Computed values

- HCOO adsorbate on Ru(0001) precovered with acetylacetonate (acac) at an areal density of 2.5 nm⁻², 1.59 nm² cell, acac: acetylacetonate: optB88-vdW//rev-vdW-DF2 (remark: the same calculation in rev-vdW-DF2 missed its lab check on clean surfaces; the clean surface's cell may differ in width) shift in adsorption energy vs. the clean surface (positive if weaker) -0.17 eV
- BH2 on the (321) surface of molybdenum precovered with 3.0 (CH3)3CN species per nm², supercell area of 1.67 nm²: r2SCAN+rVV10//rev-vdW-DF2 (remark: the same calculation in rev-vdW-DF2 missed its lab check on clean surfaces; the layer rearranges into a lower form than its reference; the search may have missed a lower arrangement of the layer; the clean surface's cell may differ in width) shift in adsorption energy vs. the clean surface (positive if weaker) -0.20 eV
- HCOOH adsorbed on Ir(111) precovered with 1.9 (MeCp) per nm², 1.61 nm² cell: optB88-vdW//rev-vdW-DF2 (remark: the same calculation in rev-vdW-DF2 missed its lab check on clean surfaces; the clean surface's cell may differ in width) shift in adsorption energy vs. the clean surface (positive if weaker) 0.08 eV
- Rh(cod)Cp adsorbed on Rh(111) precovered with 7.6 O per nm², 1.57 nm² cell, cod: 1,5-cyclooctadiene: optB88-vdW//rev-vdW-DF2 (remark: the same calculation in rev-vdW-DF2 missed its lab check on clean surfaces; the layer has a lower arrangement that the search missed; the search may have missed a lower arrangement of the layer) shift in adsorption energy vs. the clean surface (positive if weaker) -0.09 eV